DFT results

We ran RPBE on a regular Si-O bond near the interface of an orthorhombic HfO2(100) film on amorphous SiO2 (0.6 Å into the amorphous SiO2 from interface 1, total charge 0, reaction: Si-O + H2 → Si-H + H-O) (remark: one path at one site in one model; may include a change elsewhere in the stack; not checked against measurements) and found that its initial-state energy on the reaction path, measured from the bare neutral site and isolated H2 is 0.10 eV, its TS energy referenced to the separated reactants, neutral site and gas-phase H2 is 2.90 eV and its FS energy referenced to the separated reactants, neutral site and gas-phase H2 is 2.31 eV.
We ran r²SCAN+rVV10 on a vacant oxygen site near the boundary between (001)-oriented SnO and its amorphous Al2O3 overlayer (6.0 Å into the amorphous Al2O3 from interface 1, total charge 0, reaction: the O vacancy + H2 → 2 H on its cations) (remark: one path at one site in one model; not checked against measurements) and found that its initial-state energy on the reaction path, measured from the bare neutral site and isolated H2 is 0.17 eV, its TS energy referenced to the separated reactants, neutral site and gas-phase H2 is 0.69 eV and its FS energy referenced to the separated reactants, neutral site and gas-phase H2 is -1.35 eV.